{"compound": "amorphous In-Ga-Zn-O (In:Ga:Zn = 1:2:1)", "system": "Ga atom (bonded to 4 O; 3.98 Å from the defect) at an O vacancy holding one H (charge -1; as H on metal; the missing O was bonded to 1 In and 2 Ga; nearest metals Ga at 1.9 Å, In at 2.0 Å, Ga at 2.5 Å, Zn at 2.7 Å and In at 3.1 Å)", "method": "HSE06 on r²SCAN geometries", "remark": "such values missed their lab check; a learned potential made the glass; metals trap two of the electrons, and in HSE06 such forms are almost never as stable as charge +1; includes a lasting rearrangement of the glass", "quadrupole coupling C_Q of ⁷¹Ga [MHz]": -12.3}
{"compound": "amorphous In-Ga-Zn-O (In:Ga:Zn = 2:3:1)", "system": "Ga atom (bonded to 4 O at 1.82 to 1.89 Å), pristine, quenched model 6", "method": "HSE06 on r²SCAN geometries", "remark": "such values missed their lab check; a learned potential made the glass", "quadrupole coupling C_Q of ⁷¹Ga [MHz]": 8.9}